DFT results

LDA+SOC run on Ti₂TaVSi₄ [Pmmm], uniaxial strain ∥ [010]: -1.5% finished: density of electronic states g(E) within roughly 0.2 eV on either side of the Fermi level = 0.574 states/eV per atom
vdW-DF-cx run on B2 LuAu [Pm3̄m] finished: density of electronic states g(E) within roughly 0.2 eV on either side of the Fermi level = 0.475 states/eV per atom, mean carrier speed at the Fermi energy = 7.197 10⁵ m/s, G_VRH = 46.92 GPa, polycrystalline Young's modulus (Hill) = 124.8 GPa, elastic constant C11 = 168.5 GPa, elastic constant C12 = 100.0 GPa